Computed values

DFT-r2SCAN run on RhV2S4 in C2/m finished: mean V spin moment together with the spin it induces in its surroundings = 1.82 μB
r²SCAN+U run on Mg2CrV3O8 in R-3 finished: mean Cr spin moment together with the spin it induces in its surroundings = 3 μB, mean V spin moment together with the spin it induces in its surroundings = 2 μB
DFT-r2SCAN run on BiMnSe2Br in Pnma finished: mean Mn spin moment together with the spin it induces in its surroundings = 4.94 μB
r²SCAN+rVV10 run on NaCrP2Se6 in C2 finished: mean Cr spin moment together with the spin it induces in its surroundings = 3 μB
r²SCAN+rVV10 run on MnP2S8 in P-1 finished: mean Mn spin moment together with the spin it induces in its surroundings = 3 μB
r²SCAN+U run on FeAs2O4 in P42/mbc finished: mean Fe spin moment together with the spin it induces in its surroundings = 4 μB
r²SCAN+U run on AgW(PO4)2 in C2/m finished: mean W spin moment together with the spin it induces in its surroundings = 1 μB
DFT-r2SCAN run on Ba2NiRuO6 in R-3m finished: mean Ni spin moment together with the spin it induces in its surroundings = 1.85 μB